Computed values

In the lab, undoped HfO2 (phase not stated) shows a band gap of 5.9 eV. With MN15-L, we obtain for Mg at the Hf position in o-HfO$_2$ (Pca2$_1$) (substitution level 1/8) a computed widest gap near the Fermi level of 4.005 eV and a computed gap between filled and empty levels of 0.519 eV.